First-principles data

cubic K3OI (100) on top of tetragonal Ca4Bi2O (001)
functional: r2SCAN+rVV10 with HSE06 band edges
valence band offset (K3OI relative to Ca4Bi2O): -2.91 eV
conduction band offset (K3OI relative to Ca4Bi2O): -1.48 eV

orthorhombic Ca2Ge (011) on top of tetragonal Ba3SiO5 (112)
functional: r2SCAN+rVV10 with HSE06 band edges
valence band offset (Ca2Ge relative to Ba3SiO5): 3.99 eV
conduction band offset (Ca2Ge relative to Ba3SiO5): -0.26 eV

cubic InP (100) on top of cubic CdS (100), lattice match 2
functional: r2SCAN+rVV10
valence band offset (InP relative to CdS): 0.51 eV
lab value: the interface of InP with CdS: valence band offset 0.77 eV (InP's edge is the higher, (110) face, crystalline CdS on InP(110), photoemission)

tetragonal SnO2 (100) on top of cubic La2O3 (110)
functional: r2SCAN+rVV10 with HSE06 band edges
valence band offset (SnO2 relative to La2O3): -2.02 eV
conduction band offset (SnO2 relative to La2O3): -4.07 eV

monoclinic Sr2B2O5 (100) on top of rhombohedral B6As (01-12)
functional: r2SCAN+rVV10 with HSE06 band edges
valence band offset (Sr2B2O5 relative to B6As): -3.32 eV
conduction band offset (Sr2B2O5 relative to B6As): -0.55 eV

tetragonal LaOF (101) on top of cubic Mg2Sn (111)
functional: r2SCAN+rVV10 with HSE06 band edges
valence band offset (LaOF relative to Mg2Sn): -4.35 eV
conduction band offset (LaOF relative to Mg2Sn): 2.01 eV

monoclinic CuNbO3 (110) on top of cubic TbNiSb (110)
functional: r2SCAN+rVV10 with HSE06 band edges
remark: 4f levels left out
valence band offset (CuNbO3 relative to TbNiSb): -1.75 eV
conduction band offset (CuNbO3 relative to TbNiSb): 0.04 eV

orthorhombic BeO2H2 (001) on top of tetragonal TeO2 (101)
functional: r2SCAN+rVV10 with HSE06 band edges
valence band offset (BeO2H2 relative to TeO2): -1.32 eV
conduction band offset (BeO2H2 relative to TeO2): 2.16 eV

tetragonal BaTiO3 (100) on top of tetragonal HgCdTe2 (001) [zincblende (100)]
functional: r2SCAN+rVV10 with HSE06 band edges
valence band offset (BaTiO3 relative to HgCdTe2): -2.40 eV
conduction band offset (BaTiO3 relative to HgCdTe2): 0.46 eV

tetragonal AgInS2 (101) on top of tetragonal AgAlSe2 (101)
functional: r2SCAN+rVV10 with dielectric-dependent hybrid r2SCAN band edges
remark: not checked against measurements
valence band offset (AgInS2 relative to AgAlSe2): 0.01 eV
conduction band offset (AgInS2 relative to AgAlSe2): -1.01 eV

hexagonal AlN (10-10) on top of tetragonal K2PtCl4 (111)
functional: r2SCAN+rVV10 with HSE06 band edges
valence band offset (AlN relative to K2PtCl4): -0.44 eV
conduction band offset (AlN relative to K2PtCl4): 2.13 eV

P-4m2 AlGaAs2(112) [zincblende (110)] on I-42d ZnGeAs2(110), fit 2
functional: r2SCAN+rVV10 with HSE06 band edges
remark: not checked against measurements
valence band offset (AlGaAs2 relative to ZnGeAs2): -0.37 eV
conduction band offset (AlGaAs2 relative to ZnGeAs2): 0.36 eV